With RPBE on r²SCAN geometries, we obtain for vacancy-assisted Pt migration in Ru-Al compound Ru₂Al₃ (I4/mmm) (substitutional on the Ru site, paired with V_Ru) (remark: not checked against measurements; an upper bound; activation energies built on it missed their lab check) a migration barrier (within the (001) plane) of 3.13 eV, a upper bound on the migration barrier (in all three dimensions) of 6.36 eV and a top of the highest hop in which the guest moves (above the lowest guest-vacancy pair) of 2.79 eV.

With PBEsol ΔSCF on r²SCAN+rVV10 geometries, we obtain for an S atom (bonded to C, and to 2 Mo of the surface) of intact adsorbed COS on bare Mo(110) (coverage 0.89 per nm²) (remark: its lab check passed, but had no case like this; partly dissociated, with a bond stretched by over 18%; at best metastable, as a reacted form is lower) a core-level S 2p3/2 binding energy (from the Fermi level, calibrated to one measured line) of 162.08 eV.